At the GLLB-SC level, Ba2CdS3 (Immm) shows a conduction-band effective mass of 0.38 mₑ.
At the optPBE-vdW level, PbBrI (P21/m) shows an atomic volume of 42 Å³ per atom.
At the PBEsol level, CaBeSbH (No. 156) shows a harmonic mean of the directional hole effective masses of 0.612 mₑ.
At the r²SCAN level, Al5P3Bi2 (No. 160) shows a calculated band gap of 0.0 eV.
According to r²SCAN, W3Ge5As (No. 5) (on the lattice of Ta3Ge5As) has a lowest zone-centre optic mode frequency (negative when imaginary) of 75.15 cm^-1.
At the PBEsol level, the cesium cobalt phosphide CsCo2P2 (No. 139) (+1.6% uniaxial strain along [001]) shows a lowest zone-centre optic mode frequency (negative when imaginary) of 71.71 cm^-1.
According to PBEsol, Sr2Ca4TeSe5 (C2) (remark: doubtful) has a conduction-band effective mass of 0.37 mₑ.
According to r²SCAN, Cu2CdGeTe4 (No. 121) (-0.8% uniaxial strain along [001]) has a lowest zone-centre optic mode frequency (negative when imaginary) of 43.53 cm^-1.
At the r²SCAN level, the Cr-Mo-Pd compound CrMoPd8 (No. 83) (on the lattice of CrMoNi8) shows a mean nearest-neighbour distance of 2.463 Å and an average nearest-neighbor distance at the 12-coordinate Pd site of 2.492 Å.
At the r²SCAN level, the barium gallium arsenide BaGaAs (No. 156) shows a compression modulus of 42 GPa.
At the revTPSS level, Al3GaS4Te2 (No. 8) (remark: doubtful: it includes the strain energy of another functional's geometry) shows an E_f of -0.7 eV atom⁻¹.
At the MACE-MPA-0 (machine-learned potential) level, InGaAlP3 (Cc) shows an E_f of -0.4 eV atom⁻¹.
At the r²SCAN level, NaGaO2 (sodium gallate) (No. 122) (-1% biaxial strain in the (100) plane) shows an ε(0) of 7.
At the AM05 level, ScSeCl (No. 216) shows an energy at which optical absorption first reaches 10 per micrometre of 2.138 eV, a power reflection coefficient at 589 nm of 38.01 %, an optical constant n at 589 nm of 4.183, an extinction coefficient k at 589 nm of 0.360, an optical constant n at 193 nm of 1.640 and an extinction coefficient k at 193 nm of 1.026.
At the HSE06+D3 level, ε-InSe (P-6m2) (-2% uniaxial strain along [0001]) shows an atomic volume of 30 Å³ per atom.
According to HSE06, Fr2MoOI5 (No. 107) (-3% uniaxial strain along [110]) (remark: not the ground state) has an average lateral strain of 1.133 %.
According to HSE06, the ruthenium germanide RuGe2 (No. 58) (on the lattice of PtGe2) has a calculated band gap of 0.3 eV.
According to HSE06, the tin lead silicide SnPbSi (No. 156) (on the lattice of SnGeSi) (remark: without LO-TO splitting) has a highest phonon wavenumber at q = 0 (without LO–TO splitting) of 532 cm^-1.
At the HSE06 level, MnP-type WP (Pnma) (-1% biaxial strain in the (010) plane) shows a lowest zone-centre optic mode frequency (negative when imaginary) of 132.0 cm^-1.
At the r2SCAN+rVV10 level, Ni4TeS3 (Pm) shows a lowest zone-centre optic mode frequency (negative when imaginary) of 73.10 cm^-1.
At the LDA level, the barium zinc germanide BaZnGe (No. 129) shows an electronic density of states near the Fermi level (within about 0.4 eV) of 0.207 states/eV per atom.
According to HSE06, Tl2HSeBr (No. 11) (-1.2% biaxial strain in the (001) plane) has a calculated minimum direct band gap of 2.312 eV.
At the HSE06 level, Si7C (Amm2) shows an electronic density of states near the Fermi level (within about 0.2 eV) of 0.035 states/eV per atom.
At the PBEsol level, Mg2HgO3 (C2/c) shows an E_f of -1.8 eV atom⁻¹.